Computed values

| Compound | Symmetry | Case | Method | Lowest optical phonon at the zone centre (negative if imaginary) [cm⁻¹] |
|---|---|---|---|---|
| In$_{2}$GaAuSb$_{4}$ | R3m, rhombohedral | - | PET-OMat-S (machine-learned potential) | 20.97 |
| ScSr2NbO6 | P4/mmm | - | MACE-MPA-0 (machine-learned potential) | -168.4 |
| NaNbSe$_{2}$ | P6$_{3}$/mmc, hexagonal | +2.4% biaxial strain in the (0001) plane | vdW-DF-cx | 44.36 |
| cuprite (red copper oxide) | - | - | r2SCAN meta-GGA | 72.12 |
| cubic perovskite lead metastannate | Pm$\bar{3}$m, cubic | - | r2SCAN meta-GGA | -105.8 |
| ordered Sn$_{0.5}$Ge$_{0.5}$O$_{2}$ | Cmmm, orthorhombic | +0.8% uniaxial strain along [100] | DFT (PBE) | 123.1 |
| wurtzite InP | P63mc | +4.5% uniaxial strain along [0001], other dimensions held | Vashishta (force field) | 64.62 |
| GaS (gallium monosulfide) | - | two-dimensional structure, -1.5% biaxial strain in its plane | CHGNet 0.3.0 (machine-learned potential) | 19.94 |